r2SCAN meta-GGA predicts that the Si-Ti pair (Si_Hf–Ti_Hf) in monoclinic HfO2 (space group P2_1/c) (charge 0, atom: O with 1 Si at 1.69 Å and 2 Hf at 2.31 to 2.37 Å, 1.7 Å from the defect) has a ground-state q_Bader(O) of -1.50 e and a change in O Bader charge relative to the perfect crystal of -0.15 e.